Relaxed structures from a DFT study of Rh(cod)Cp adsorbed on Rh(111) precovered with 7.6 CO per nm²

They can include metastable forms and reference structures, such as a clean host or a free molecule. Learned potentials proposed many of the starting structures, and made any amorphous part.

A slab (C25H17O12Rh101), relaxed in rev-vdW-DF2 with the first 50 atoms held:
155
Lattice="13.4753 0 0 -6.7377 11.67 0 0 0 27.5" pbc="T T F"
Rh 0 1.556 6
Rh 2.695 1.556 6
Rh 5.39 1.556 6
Rh 8.085 1.556 6
Rh 10.78 1.556 6
Rh -1.347 3.89 6
Rh 1.348 3.89 6
Rh 4.043 3.89 6
Rh 6.738 3.89 6
Rh 9.433 3.89 6
Rh -2.695 6.224 6
Rh 0 6.224 6
Rh 2.695 6.224 6
Rh 5.39 6.224 6
Rh 8.085 6.224 6
Rh -4.043 8.558 6
Rh -1.347 8.558 6
Rh 1.348 8.558 6
Rh 4.043 8.558 6
Rh 6.738 8.558 6
Rh -5.39 10.892 6
Rh -2.695 10.892 6
Rh 0 10.892 6
Rh 2.695 10.892 6
Rh 5.39 10.892 6
Rh 1.348 0.778 8.2
Rh 4.043 0.778 8.2
Rh 6.738 0.778 8.2
Rh 9.433 0.778 8.2
Rh 12.128 0.778 8.2
Rh 0 3.112 8.2
Rh 2.695 3.112 8.2
Rh 5.39 3.112 8.2
Rh 8.085 3.112 8.2
Rh 10.78 3.112 8.2
Rh -1.347 5.446 8.2
Rh 1.348 5.446 8.2
Rh 4.043 5.446 8.2
Rh 6.738 5.446 8.2
Rh 9.433 5.446 8.2
Rh -2.695 7.78 8.2
Rh 0 7.78 8.2
Rh 2.695 7.78 8.2
Rh 5.39 7.78 8.2
Rh 8.085 7.78 8.2
Rh -4.043 10.114 8.2
Rh -1.347 10.114 8.2
Rh 1.348 10.114 8.2
Rh 4.043 10.114 8.2
Rh 6.738 10.114 8.2
Rh 5.379 0.006 10.379
Rh 8.087 0.006 10.364
Rh 10.789 0.004 10.363
Rh 1.349 2.341 10.353
Rh 4.049 2.33 10.382
Rh 6.732 2.334 10.392
Rh 9.432 2.338 10.372
Rh 12.123 2.334 10.357
Rh -0.017 4.68 10.38
Rh 2.699 4.675 10.37
Rh 5.392 4.659 10.365
Rh 8.079 4.664 10.368
Rh 10.772 4.665 10.357
Rh -1.345 6.992 10.364
Rh 1.341 7.005 10.366
Rh 4.036 6.997 10.369
Rh 6.735 7.002 10.377
Rh 9.421 7.004 10.353
Rh -5.39 9.343 10.371
Rh -2.693 9.342 10.369
Rh 0.009 9.347 10.37
Rh 2.676 9.336 10.369
Rh 5.387 9.332 10.366
Rh -4.056 11.666 10.367
Rh 6.728 11.666 10.362
Rh 1.353 3.886 12.545
Rh -2.705 6.199 12.538
Rh -1.369 8.57 12.546
Rh 10.789 1.543 12.572
Rh -0.021 1.562 12.569
Rh 4.022 3.892 12.649
Rh 6.72 3.916 12.61
Rh 2.647 6.248 12.573
Rh 8.094 6.249 12.566
Rh 1.339 8.56 12.64
Rh 4.059 8.565 12.55
Rh -5.426 10.921 12.579
Rh 0.008 10.909 12.559
Rh 2.714 10.89 12.571
Rh 5.388 1.535 12.672
Rh 2.668 1.573 12.669
Rh 8.1 1.574 12.701
Rh -1.362 3.898 12.655
Rh 9.394 3.906 12.71
Rh -0.008 6.227 12.65
Rh 5.365 6.215 12.651
Rh -4.056 8.546 12.656
Rh 6.736 8.541 12.726
Rh -2.715 10.891 12.688
Rh 5.387 10.891 12.678
C -1.278 2.308 13.985
C -2.76 4.84 14.043
C -2.633 9.258 14.017
C 1.403 11.579 13.989
C 2.471 0.092 14.06
C 2.611 3.154 14.052
C 5.391 4.696 14.062
C 5.231 7.719 14.052
C 8.188 7.767 14.084
C 8.389 2.949 14.19
C 5.372 1.408 14.516
C 5.334 10.834 14.52
C 2.165 6.516 14.656
C 0.556 8.309 14.743
C 0.794 5.951 14.767
C -0.181 7.037 14.755
C 1.981 7.988 14.766
H 2.772 8.689 15.026
H 0.121 9.258 15.05
H 0.578 4.921 15.052
H 3.016 6.018 15.138
H -1.221 6.949 15.062
O 2.41 0.004 15.237
O -1.294 2.241 15.172
O 2.509 3.249 15.231
O 5.409 4.654 15.246
O -2.672 4.963 15.222
O 5.106 7.771 15.233
O -2.498 9.211 15.2
O 1.394 11.417 15.172
O 8.185 7.62 15.257
O 8.289 2.989 15.36
O 5.362 1.337 15.664
O 5.284 10.803 15.671
Rh 1.084 7.184 16.715
H -1.219 6.051 17.418
H 1.204 9.723 17.477
H 3.248 8.46 17.558
H 0.787 4.831 17.901
C -0.468 6.563 18.032
C 2.397 8.065 18.13
C 1.198 8.818 18.096
H -1.732 8.259 18.153
C 0.713 5.838 18.329
H 3.606 6.455 18.791
C -0.99 7.758 18.794
C 2.766 7.048 19.184
C 0.119 8.762 19.164
H -0.323 9.762 19.274
C 1.6 6.104 19.535
H -1.54 7.424 19.694
H 2.006 5.148 19.896
H 3.149 7.559 20.088
H 0.571 8.513 20.135
H 0.994 6.512 20.358

A slab (C25H17O12Rh101), relaxed in rev-vdW-DF2 with the first 50 atoms held:
155
Lattice="13.4753 0 0 -6.7377 11.67 0 0 0 27.5" pbc="T T F"
Rh 0 1.556 6
Rh 2.695 1.556 6
Rh 5.39 1.556 6
Rh 8.085 1.556 6
Rh 10.78 1.556 6
Rh -1.347 3.89 6
Rh 1.348 3.89 6
Rh 4.043 3.89 6
Rh 6.738 3.89 6
Rh 9.433 3.89 6
Rh -2.695 6.224 6
Rh 0 6.224 6
Rh 2.695 6.224 6
Rh 5.39 6.224 6
Rh 8.085 6.224 6
Rh -4.043 8.558 6
Rh -1.347 8.558 6
Rh 1.348 8.558 6
Rh 4.043 8.558 6
Rh 6.738 8.558 6
Rh -5.39 10.892 6
Rh -2.695 10.892 6
Rh 0 10.892 6
Rh 2.695 10.892 6
Rh 5.39 10.892 6
Rh 1.348 0.778 8.2
Rh 4.043 0.778 8.2
Rh 6.738 0.778 8.2
Rh 9.433 0.778 8.2
Rh 12.128 0.778 8.2
Rh 0 3.112 8.2
Rh 2.695 3.112 8.2
Rh 5.39 3.112 8.2
Rh 8.085 3.112 8.2
Rh 10.78 3.112 8.2
Rh -1.347 5.446 8.2
Rh 1.348 5.446 8.2
Rh 4.043 5.446 8.2
Rh 6.738 5.446 8.2
Rh 9.433 5.446 8.2
Rh -2.695 7.78 8.2
Rh 0 7.78 8.2
Rh 2.695 7.78 8.2
Rh 5.39 7.78 8.2
Rh 8.085 7.78 8.2
Rh -4.043 10.114 8.2
Rh -1.347 10.114 8.2
Rh 1.348 10.114 8.2
Rh 4.043 10.114 8.2
Rh 6.738 10.114 8.2
Rh 10.786 0.01 10.349
Rh 0 0.001 10.373
Rh 2.685 0.004 10.366
Rh 5.388 0.008 10.36
Rh 8.085 0.009 10.362
Rh 1.349 2.339 10.363
Rh 4.042 2.332 10.388
Rh 6.726 2.338 10.394
Rh 9.427 2.338 10.365
Rh 12.125 2.336 10.355
Rh -0.016 4.677 10.383
Rh 2.697 4.673 10.373
Rh 5.394 4.663 10.365
Rh 8.077 4.68 10.401
Rh 10.772 4.665 10.361
Rh -1.347 6.984 10.368
Rh 1.342 7.003 10.367
Rh 4.036 6.997 10.372
Rh 6.738 7.008 10.376
Rh 9.429 7.001 10.36
Rh -5.386 9.348 10.355
Rh -2.693 9.338 10.37
Rh 0.01 9.345 10.37
Rh 2.674 9.338 10.363
Rh 5.39 9.345 10.375
Rh 10.773 1.538 12.492
Rh -2.704 6.198 12.543
Rh -0.047 1.576 12.621
Rh 1.358 3.895 12.56
Rh 4.027 3.898 12.643
Rh 6.716 3.905 12.604
Rh 5.377 6.237 12.643
Rh 2.65 6.255 12.575
Rh -4.07 8.563 12.587
Rh -1.362 8.558 12.557
Rh 1.343 8.567 12.646
Rh 4.047 8.576 12.556
Rh 6.733 8.58 12.593
Rh -5.414 10.911 12.583
Rh -2.686 10.893 12.604
Rh 0.008 10.913 12.554
Rh 2.707 10.895 12.565
Rh 5.374 1.524 12.67
Rh 2.667 1.561 12.729
Rh 8.093 1.577 12.712
Rh -1.354 3.88 12.687
Rh 9.415 3.883 12.716
Rh -0.003 6.243 12.65
Rh 8.104 6.269 12.692
Rh 5.365 10.918 12.695
C -2.694 9.319 13.942
C 5.38 4.696 14.05
C -2.651 4.759 14.048
C 5.321 7.794 14.005
C 1.388 11.577 13.988
C 2.675 3.228 14.066
C 1.911 0.346 14.16
C -0.574 2.725 14.158
C 8.408 2.927 14.2
C 5.266 1.333 14.505
C 8.203 6.512 14.519
C 5.233 11.031 14.526
C 2.187 6.557 14.659
C 0.56 8.332 14.747
C 0.822 5.981 14.784
C -0.168 7.055 14.754
C 1.99 8.027 14.758
H 2.773 8.733 15.036
H 0.617 4.95 15.065
H 3.046 6.072 15.142
H -1.208 6.957 15.064
O -2.649 9.281 15.137
H 0.119 9.279 15.053
O 2.576 3.334 15.245
O 5.419 4.672 15.235
O -2.621 4.928 15.227
O 5.272 7.888 15.191
O 1.381 11.412 15.171
O 1.87 0.262 15.331
O -0.509 2.716 15.335
O 8.305 2.982 15.369
O 5.211 1.224 15.65
O 8.259 6.644 15.662
O 5.139 11.104 15.674
Rh 1.074 7.189 16.717
H -0.959 5.574 17.305
H 0.645 9.671 17.555
H 2.901 8.861 17.678
H 1.251 4.793 17.816
C -0.351 6.209 17.962
H -1.945 7.599 18.083
C 0.806 8.759 18.143
C 2.136 8.27 18.199
C 0.947 5.74 18.28
C -1.132 7.243 18.736
H 3.634 6.927 18.869
C 2.676 7.32 19.243
C -0.27 8.444 19.17
H -0.915 9.326 19.29
C 1.722 6.142 19.524
H -1.625 6.772 19.607
H 2.307 5.279 19.873
H 0.196 8.262 20.149
H 2.912 7.868 20.175
H 1.02 6.388 20.334

A slab (C25H17O12Rh101), relaxed in rev-vdW-DF2 with the first 50 atoms held:
155
Lattice="13.4753 0 0 -6.7377 11.67 0 0 0 27.5" pbc="T T F"
Rh 0 1.556 6
Rh 2.695 1.556 6
Rh 5.39 1.556 6
Rh 8.085 1.556 6
Rh 10.78 1.556 6
Rh -1.347 3.89 6
Rh 1.348 3.89 6
Rh 4.043 3.89 6
Rh 6.738 3.89 6
Rh 9.433 3.89 6
Rh -2.695 6.224 6
Rh 0 6.224 6
Rh 2.695 6.224 6
Rh 5.39 6.224 6
Rh 8.085 6.224 6
Rh -4.043 8.558 6
Rh -1.347 8.558 6
Rh 1.348 8.558 6
Rh 4.043 8.558 6
Rh 6.738 8.558 6
Rh -5.39 10.892 6
Rh -2.695 10.892 6
Rh 0 10.892 6
Rh 2.695 10.892 6
Rh 5.39 10.892 6
Rh 1.348 0.778 8.2
Rh 4.043 0.778 8.2
Rh 6.738 0.778 8.2
Rh 9.433 0.778 8.2
Rh 12.128 0.778 8.2
Rh 0 3.112 8.2
Rh 2.695 3.112 8.2
Rh 5.39 3.112 8.2
Rh 8.085 3.112 8.2
Rh 10.78 3.112 8.2
Rh -1.347 5.446 8.2
Rh 1.348 5.446 8.2
Rh 4.043 5.446 8.2
Rh 6.738 5.446 8.2
Rh 9.433 5.446 8.2
Rh -2.695 7.78 8.2
Rh 0 7.78 8.2
Rh 2.695 7.78 8.2
Rh 5.39 7.78 8.2
Rh 8.085 7.78 8.2
Rh -4.043 10.114 8.2
Rh -1.347 10.114 8.2
Rh 1.348 10.114 8.2
Rh 4.043 10.114 8.2
Rh 6.738 10.114 8.2
Rh 5.381 0.008 10.378
Rh 8.086 0.009 10.365
Rh 10.786 0.006 10.359
Rh 1.349 2.34 10.352
Rh 4.049 2.329 10.382
Rh 6.732 2.337 10.392
Rh 9.43 2.341 10.373
Rh 12.123 2.333 10.354
Rh -0.017 4.678 10.378
Rh 2.698 4.674 10.368
Rh 5.395 4.659 10.362
Rh 8.075 4.679 10.4
Rh 10.769 4.664 10.356
Rh -1.346 6.988 10.368
Rh 1.34 7.004 10.365
Rh 4.035 6.996 10.37
Rh 6.737 7.004 10.374
Rh 9.425 7.001 10.355
Rh -5.386 9.344 10.351
Rh -2.696 9.338 10.372
Rh 0.011 9.349 10.368
Rh 2.673 9.337 10.366
Rh 5.387 9.335 10.369
Rh -4.052 11.667 10.366
Rh 6.727 11.667 10.365
Rh 1.356 3.884 12.544
Rh -2.712 6.21 12.539
Rh 10.793 1.543 12.572
Rh -0.017 1.559 12.566
Rh 4.021 3.894 12.649
Rh 6.711 3.903 12.602
Rh -0.005 6.229 12.641
Rh 2.648 6.248 12.568
Rh 5.372 6.226 12.636
Rh -4.07 8.546 12.585
Rh -1.361 8.568 12.552
Rh 4.045 8.568 12.558
Rh 6.731 8.566 12.594
Rh -5.428 10.893 12.581
Rh 0.007 10.908 12.56
Rh 2.712 10.89 12.57
Rh 5.388 1.531 12.675
Rh 2.665 1.569 12.666
Rh 8.101 1.572 12.711
Rh -1.355 3.895 12.652
Rh 9.404 3.893 12.711
Rh 8.095 6.263 12.695
Rh 1.34 8.561 12.652
Rh -2.717 10.892 12.695
Rh 5.379 10.894 12.691
C -1.261 2.297 13.988
C 5.356 4.687 14.05
C -2.655 4.803 14.026
C 5.313 7.756 14.006
C -2.673 9.231 13.973
C 1.401 11.568 13.992
C 2.477 0.083 14.056
C 2.61 3.149 14.051
C 8.455 2.91 14.204
C 5.378 1.411 14.518
C 8.19 6.492 14.523
C 5.26 10.865 14.527
C 2.188 6.518 14.653
C 0.821 5.944 14.774
C -0.166 7.021 14.753
C 1.994 7.988 14.761
C 0.567 8.295 14.756
H 0.61 4.905 15.028
H 2.78 8.687 15.047
H 3.047 6.029 15.131
H -1.205 6.925 15.06
H 0.128 9.241 15.07
O 2.409 0.001 15.234
O -1.275 2.23 15.175
O 2.507 3.242 15.232
O 5.399 4.663 15.235
O -2.591 4.936 15.208
O 5.264 7.835 15.192
O -2.63 9.121 15.162
O 1.391 11.403 15.175
O 8.361 2.962 15.373
O 5.371 1.345 15.667
O 8.246 6.616 15.667
O 5.168 10.844 15.676
Rh 1.079 7.121 16.716
H -0.901 5.438 17.294
H 0.595 9.563 17.637
H 1.342 4.701 17.739
H 2.876 8.817 17.691
C -0.295 6.067 17.957
C 1.021 5.625 18.237
H -1.925 7.407 18.156
C 2.139 8.189 18.208
C 0.795 8.64 18.193
H 3.687 6.868 18.804
C -1.089 7.055 18.779
C 2.727 7.222 19.211
C -0.25 8.265 19.232
H -0.915 9.124 19.394
C 1.812 6.011 19.476
H -1.548 6.543 19.646
H 2.427 5.154 19.784
H 2.969 7.748 20.153
H 0.242 8.067 20.196
H 1.122 6.212 20.308

A slab (C25H17O12Rh101), relaxed in rev-vdW-DF2 with the first 50 atoms held:
155
Lattice="13.4753 0 0 -6.7377 11.67 0 0 0 27.5" pbc="T T F"
Rh 0 1.556 6
Rh 2.695 1.556 6
Rh 5.39 1.556 6
Rh 8.085 1.556 6
Rh 10.78 1.556 6
Rh -1.347 3.89 6
Rh 1.348 3.89 6
Rh 4.043 3.89 6
Rh 6.738 3.89 6
Rh 9.433 3.89 6
Rh -2.695 6.224 6
Rh 0 6.224 6
Rh 2.695 6.224 6
Rh 5.39 6.224 6
Rh 8.085 6.224 6
Rh -4.043 8.558 6
Rh -1.347 8.558 6
Rh 1.348 8.558 6
Rh 4.043 8.558 6
Rh 6.738 8.558 6
Rh -5.39 10.892 6
Rh -2.695 10.892 6
Rh 0 10.892 6
Rh 2.695 10.892 6
Rh 5.39 10.892 6
Rh 1.348 0.778 8.2
Rh 4.043 0.778 8.2
Rh 6.738 0.778 8.2
Rh 9.433 0.778 8.2
Rh 12.128 0.778 8.2
Rh 0 3.112 8.2
Rh 2.695 3.112 8.2
Rh 5.39 3.112 8.2
Rh 8.085 3.112 8.2
Rh 10.78 3.112 8.2
Rh -1.347 5.446 8.2
Rh 1.348 5.446 8.2
Rh 4.043 5.446 8.2
Rh 6.738 5.446 8.2
Rh 9.433 5.446 8.2
Rh -2.695 7.78 8.2
Rh 0 7.78 8.2
Rh 2.695 7.78 8.2
Rh 5.39 7.78 8.2
Rh 8.085 7.78 8.2
Rh -4.043 10.114 8.2
Rh -1.347 10.114 8.2
Rh 1.348 10.114 8.2
Rh 4.043 10.114 8.2
Rh 6.738 10.114 8.2
Rh 2.682 0.003 10.366
Rh 5.385 0.003 10.361
Rh 8.085 0.003 10.359
Rh 10.788 0.007 10.354
Rh 1.348 2.338 10.363
Rh 4.042 2.33 10.388
Rh 6.724 2.334 10.396
Rh 9.429 2.335 10.365
Rh 12.125 2.335 10.358
Rh -0.016 4.676 10.383
Rh 2.698 4.672 10.375
Rh 5.389 4.662 10.366
Rh 8.078 4.665 10.371
Rh 10.775 4.667 10.359
Rh -1.343 6.986 10.363
Rh 1.343 7.002 10.368
Rh 4.039 6.997 10.37
Rh 6.737 7.004 10.378
Rh 9.424 7.004 10.356
Rh -5.392 9.348 10.377
Rh -2.691 9.339 10.366
Rh 0.008 9.341 10.372
Rh 2.676 9.334 10.37
Rh 5.389 9.341 10.371
Rh 6.736 11.668 10.372
Rh 10.77 1.538 12.495
Rh -2.697 6.191 12.544
Rh 4.063 8.571 12.548
Rh -0.049 1.577 12.629
Rh 1.357 3.897 12.556
Rh 4.031 3.892 12.639
Rh 6.736 3.909 12.644
Rh -0.005 6.242 12.645
Rh 2.653 6.254 12.573
Rh 8.106 6.259 12.57
Rh -4.054 8.564 12.65
Rh -1.365 8.557 12.554
Rh -5.411 10.938 12.579
Rh -2.685 10.888 12.599
Rh 0.01 10.911 12.553
Rh 2.71 10.897 12.569
Rh 5.371 1.521 12.668
Rh 2.669 1.566 12.734
Rh 8.093 1.577 12.685
Rh -1.365 3.88 12.692
Rh 9.406 3.895 12.692
Rh 5.374 6.22 12.653
Rh 1.344 8.566 12.655
Rh 6.739 8.553 12.718
Rh 5.372 10.914 12.687
C -2.732 4.774 14.049
C 5.249 7.762 14.048
C -2.658 9.345 13.986
C 1.392 11.602 13.983
C 8.193 3.063 14.141
C 2.672 3.226 14.065
C 5.408 4.712 14.074
C 8.205 7.761 14.08
C 1.893 0.359 14.168
C -0.605 2.724 14.161
C 5.243 1.323 14.503
C 5.263 10.989 14.524
C 2.177 6.545 14.655
C 0.812 5.966 14.771
C -0.18 7.04 14.754
C 1.977 8.014 14.763
C 0.55 8.316 14.76
H 0.608 4.931 15.038
H 3.036 6.059 15.134
H -1.22 6.939 15.062
H 2.759 8.715 15.054
H 0.109 9.261 15.076
O 2.572 3.339 15.243
O -2.705 4.936 15.227
O 5.126 7.823 15.229
O -2.528 9.361 15.171
O 1.378 11.446 15.167
O 1.854 0.278 15.339
O -0.544 2.714 15.338
O 8.13 3.079 15.318
O 5.387 4.688 15.257
O 8.2 7.626 15.254
O 5.179 1.212 15.647
O 5.183 11.041 15.673
Rh 1.063 7.114 16.716
H -0.888 5.381 17.249
H 1.366 4.667 17.658
H 2.837 8.806 17.737
H 0.543 9.518 17.716
C -0.29 6 17.929
C 1.034 5.569 18.188
H -1.94 7.306 18.178
C 2.112 8.151 18.238
C 0.761 8.582 18.243
H 3.682 6.834 18.778
C -1.094 6.947 18.786
C 2.721 7.161 19.203
C -0.272 8.156 19.273
C 1.826 5.927 19.434
H -0.951 8.998 19.467
H -1.541 6.4 19.637
H 2.456 5.071 19.712
H 2.963 7.658 20.161
H 0.227 7.934 20.228
H 1.137 6.091 20.276

A slab (C25H17O12Rh101), relaxed in rev-vdW-DF2 with the first 50 atoms held:
155
Lattice="13.4753 0 0 -6.7377 11.67 0 0 0 27.5" pbc="T T F"
Rh 0 1.556 6
Rh 2.695 1.556 6
Rh 5.39 1.556 6
Rh 8.085 1.556 6
Rh 10.78 1.556 6
Rh -1.347 3.89 6
Rh 1.348 3.89 6
Rh 4.043 3.89 6
Rh 6.738 3.89 6
Rh 9.433 3.89 6
Rh -2.695 6.224 6
Rh 0 6.224 6
Rh 2.695 6.224 6
Rh 5.39 6.224 6
Rh 8.085 6.224 6
Rh -4.043 8.558 6
Rh -1.347 8.558 6
Rh 1.348 8.558 6
Rh 4.043 8.558 6
Rh 6.738 8.558 6
Rh -5.39 10.892 6
Rh -2.695 10.892 6
Rh 0 10.892 6
Rh 2.695 10.892 6
Rh 5.39 10.892 6
Rh 1.348 0.778 8.2
Rh 4.043 0.778 8.2
Rh 6.738 0.778 8.2
Rh 9.433 0.778 8.2
Rh 12.128 0.778 8.2
Rh 0 3.112 8.2
Rh 2.695 3.112 8.2
Rh 5.39 3.112 8.2
Rh 8.085 3.112 8.2
Rh 10.78 3.112 8.2
Rh -1.347 5.446 8.2
Rh 1.348 5.446 8.2
Rh 4.043 5.446 8.2
Rh 6.738 5.446 8.2
Rh 9.433 5.446 8.2
Rh -2.695 7.78 8.2
Rh 0 7.78 8.2
Rh 2.695 7.78 8.2
Rh 5.39 7.78 8.2
Rh 8.085 7.78 8.2
Rh -4.043 10.114 8.2
Rh -1.347 10.114 8.2
Rh 1.348 10.114 8.2
Rh 4.043 10.114 8.2
Rh 6.738 10.114 8.2
Rh 4.038 2.338 10.345
Rh 5.387 4.668 10.339
Rh -1.352 11.661 10.347
Rh 10.777 0.004 10.37
Rh 13.47 0 10.375
Rh -1.348 2.334 10.379
Rh 1.343 2.334 10.358
Rh 6.742 2.333 10.351
Rh 9.441 2.329 10.363
Rh -2.684 4.668 10.386
Rh -0.017 4.668 10.365
Rh 2.692 4.672 10.365
Rh 8.094 4.671 10.356
Rh -4.038 7.005 10.367
Rh -1.351 7.004 10.37
Rh 1.337 6.999 10.356
Rh 4.031 7.006 10.389
Rh 6.731 7.008 10.364
Rh -2.701 9.331 10.364
Rh -0.005 9.325 10.381
Rh 2.69 9.334 10.363
Rh 5.389 9.342 10.388
Rh 8.074 9.331 10.359
Rh -4.063 11.66 10.354
Rh 1.356 11.665 10.376
Rh 5.406 1.561 12.521
Rh 4.074 3.895 12.512
Rh 6.691 3.889 12.507
Rh 2.764 1.547 12.565
Rh 8.049 1.58 12.6
Rh 10.762 1.574 12.583
Rh 1.363 3.911 12.565
Rh -0.011 6.248 12.574
Rh 5.399 6.189 12.589
Rh 8.092 6.176 12.59
Rh 4.07 8.525 12.605
Rh -4.09 8.58 12.602
Rh 1.367 8.559 12.581
Rh -5.397 10.887 12.581
Rh -2.688 10.92 12.585
Rh 0.021 10.919 12.601
Rh 0.022 1.558 12.686
Rh -1.321 3.873 12.671
Rh 9.413 3.895 12.652
Rh -2.711 6.218 12.669
Rh 2.669 6.212 12.686
Rh 6.741 8.51 12.716
Rh -1.389 8.569 12.706
Rh 2.701 10.859 12.71
Rh 5.371 10.92 12.706
C 1.551 2.43 13.942
C 9.388 2.314 13.991
C 5.347 7.714 14.042
C 1.245 10.067 14.036
C 9.374 5.445 14.072
C -1.315 6.994 14.058
C -2.103 9.811 14.146
C -6.68 11.615 14.05
C 8.156 8.617 14.173
C 4.038 10.839 14.222
C -1.239 3.778 14.514
C 2.421 6.098 14.508
O 1.615 2.494 15.131
H 5.889 4.985 15.058
O 9.441 2.216 15.176
O -1.207 6.902 15.233
O 5.24 7.636 15.222
O 1.144 9.977 15.213
O -6.55 11.587 15.228
H 6.725 0.947 15.272
H 3.92 3.671 15.32
O 9.29 5.484 15.253
O 8.218 8.643 15.344
O -2.176 9.877 15.317
H 6.935 3.604 15.407
O 4.028 10.832 15.392
H 4.054 1.271 15.563
O -1.194 3.728 15.663
O 2.289 6.013 15.653
C 4.837 3.257 15.767
C 6.055 4.159 15.773
C 4.894 1.862 15.946
C 6.16 1.084 16.22
H 5.874 0.071 16.538
H 7.794 2.409 16.822
H 1.88 0.969 17.144
C 6.339 4.778 17.157
H 7.4 5.089 17.217
C 7.068 1.728 17.285
H 5.743 5.698 17.261
H 1.34 3.595 17.361
H 7.664 0.935 17.761
Rh 4.197 2.749 17.817
C 2.244 1.624 17.932
C 1.948 3.017 18.052
C 5.993 3.854 18.299
C 6.287 2.475 18.352
C 3.083 1.246 19.025
H 3.464 0.248 19.225
C 2.608 3.515 19.214
H 6.277 2.01 19.343
H 5.802 4.358 19.254
H 2.586 4.541 19.571
C 3.339 2.43 19.8
H 3.943 2.483 20.703

A slab (C25H17O12Rh101), relaxed in rev-vdW-DF2 with the first 50 atoms held:
155
Lattice="13.4753 0 0 -6.7377 11.67 0 0 0 27.5" pbc="T T F"
Rh 0 1.556 6
Rh 2.695 1.556 6
Rh 5.39 1.556 6
Rh 8.085 1.556 6
Rh 10.78 1.556 6
Rh -1.347 3.89 6
Rh 1.348 3.89 6
Rh 4.043 3.89 6
Rh 6.738 3.89 6
Rh 9.433 3.89 6
Rh -2.695 6.224 6
Rh 0 6.224 6
Rh 2.695 6.224 6
Rh 5.39 6.224 6
Rh 8.085 6.224 6
Rh -4.043 8.558 6
Rh -1.347 8.558 6
Rh 1.348 8.558 6
Rh 4.043 8.558 6
Rh 6.738 8.558 6
Rh -5.39 10.892 6
Rh -2.695 10.892 6
Rh 0 10.892 6
Rh 2.695 10.892 6
Rh 5.39 10.892 6
Rh 1.348 0.778 8.2
Rh 4.043 0.778 8.2
Rh 6.738 0.778 8.2
Rh 9.433 0.778 8.2
Rh 12.128 0.778 8.2
Rh 0 3.112 8.2
Rh 2.695 3.112 8.2
Rh 5.39 3.112 8.2
Rh 8.085 3.112 8.2
Rh 10.78 3.112 8.2
Rh -1.347 5.446 8.2
Rh 1.348 5.446 8.2
Rh 4.043 5.446 8.2
Rh 6.738 5.446 8.2
Rh 9.433 5.446 8.2
Rh -2.695 7.78 8.2
Rh 0 7.78 8.2
Rh 2.695 7.78 8.2
Rh 5.39 7.78 8.2
Rh 8.085 7.78 8.2
Rh -4.043 10.114 8.2
Rh -1.347 10.114 8.2
Rh 1.348 10.114 8.2
Rh 4.043 10.114 8.2
Rh 6.738 10.114 8.2
Rh 5.381 0.007 10.36
Rh 8.078 0.003 10.358
Rh 10.782 0.004 10.373
Rh 1.346 2.345 10.358
Rh 4.039 2.333 10.363
Rh 6.739 2.339 10.375
Rh 9.423 2.337 10.366
Rh 12.127 2.327 10.355
Rh -0.007 4.683 10.363
Rh 2.698 4.685 10.37
Rh 5.391 4.669 10.36
Rh 8.085 4.67 10.372
Rh 10.774 4.667 10.36
Rh -1.358 6.992 10.386
Rh 1.344 7.003 10.368
Rh 4.039 6.989 10.388
Rh 6.737 7.011 10.357
Rh 9.426 7.004 10.367
Rh -5.386 9.329 10.375
Rh -2.692 9.335 10.36
Rh 0.008 9.341 10.359
Rh 2.689 9.333 10.376
Rh 5.384 9.34 10.365
Rh -6.733 11.666 10.379
Rh -4.067 11.658 10.389
Rh -1.367 3.901 12.545
Rh 1.343 3.873 12.544
Rh 5.349 1.542 12.573
Rh 10.803 1.566 12.566
Rh 4.062 3.918 12.551
Rh -0.018 6.227 12.649
Rh 8.084 6.243 12.573
Rh 1.31 8.527 12.579
Rh 6.717 8.547 12.606
Rh -1.34 8.585 12.554
Rh 4.03 8.593 12.565
Rh -5.425 10.844 12.641
Rh 0.016 10.902 12.556
Rh -0.008 1.56 12.661
Rh 2.695 1.559 12.666
Rh 8.077 1.557 12.665
Rh 6.742 3.877 12.679
Rh 9.415 3.857 12.673
Rh -2.715 6.2 12.677
Rh 2.671 6.23 12.653
Rh 5.397 6.23 12.673
Rh -4.031 8.564 12.675
Rh -2.691 10.909 12.669
Rh 2.673 10.893 12.656
Rh 5.355 10.912 12.721
C 1.363 2.378 14.029
C -2.601 4.53 14.032
C 5.327 4.583 14.042
C 9.328 6.996 14.027
C 1.3 11.631 14.042
C 4.081 0.852 14.081
C 12.103 0.99 14.082
C 8.082 3.111 14.128
C 5.976 7.492 14.137
C -2.444 9.45 14.051
C 3.95 10.041 14.063
C -5.588 10.57 14.472
C 1.28 7.98 14.663
C 0.581 5.678 14.757
C 2.051 5.701 14.76
C 0.116 7.062 14.777
C 2.473 7.098 14.781
H -0.007 4.814 15.062
H 2.664 4.854 15.069
H -0.889 7.378 15.054
H 3.465 7.448 15.061
H 1.265 8.969 15.139
O 1.357 2.54 15.208
O -2.466 4.514 15.213
O 5.178 4.542 15.22
O 9.248 6.971 15.209
O -2.366 9.351 15.231
O 3.94 9.925 15.245
O 1.178 11.541 15.218
O 4.17 0.9 15.258
O 12 1.035 15.258
O 8.085 3.103 15.306
O 5.953 7.557 15.313
O -5.654 10.441 15.614
Rh 1.312 6.712 16.723
H 3.686 5.668 17.331
H -0.683 5.182 17.575
H -1.022 7.557 17.668
H 3.351 7.993 17.816
C 2.839 5.919 17.982
H 2.347 3.863 18.126
C 0.042 5.758 18.162
C -0.146 7.162 18.199
C 2.651 7.29 18.284
C 2.285 4.755 18.768
H 0.345 9.122 18.841
C 0.821 4.967 19.199
C 0.443 8.097 19.23
H 0.34 3.988 19.333
C 1.929 7.805 19.518
H 2.93 4.547 19.642
H 2.419 8.73 19.855
H 0.765 5.478 20.171
H -0.154 8.064 20.16
H 2.037 7.082 20.339
